First-principles data

non-crystalline SiO2 with 4.1 surface OH groups per square nanometer, reaction O-H* + Ru(tmm)(CO)3 → O-Ru(CO)3(tmm·H)* (Ru(tmm)(CO)3 = tricarbonyl(trimethylenemethane)ruthenium) at a full inhibitor layer of acetic acid (bound by AcOH + OH* → C2H3O2* + H2O; 3.4 per nm²), in-plane cell area 1.45 nm² by ωB97M-V//r2SCAN+rVV10 (remark: not checked against measurements; an unconfirmed saddle; one patch of a glass that a learned potential made; the slab has a lower form) → transition-state energy (relative to the separated reactants) 1.18 eV, activation barrier (from the adsorbed state) 1.84 eV, shift of the transition-state energy by the inhibitor (inhibited less uninhibited surface, each at its best site) 1.05 eV
amorphous Si3N4 with 4.3 NH2 and 4.3 NH per 100 Å² of surface, reaction N-H* + HfCp2Cl2 → N-Hf(C5H5)Cl2* + CpH (HfCp2Cl2 = dichlorobis(cyclopentadienyl)hafnium), in-plane cell area 1.16 nm² by ωB97M-V//r2SCAN+rVV10 (remark: r2SCAN+rVV10 missed its lab check on barriers; a higher saddle may lie on the way; its edge-sharing tetrahedra may be unusually reactive; one patch of a glass that a learned potential made; the slab has a lower form) → transition-state energy (relative to the separated reactants) 0.97 eV